Simulation summary

At the PBE level, Cu₅Co₃ in P6̄m2 shows an a-axis lattice constant of 4.047 angstrom, a c lattice constant of 7.113 angstrom, a theoretical density of 8.140 g/cm^3, an avg. NN distance rNN of 2.320 angstrom, a minimum first-shell distance around Co of 2.250 angstrom and a maximum first-shell bond length around cobalt of 2.641 angstrom.
At the RPBE level, K₂NaNb₃O₉ in P3m1 (remark: doubtful: it includes the strain energy of another functional's geometry) shows a formation enthalpy of -2.37 eV per atom.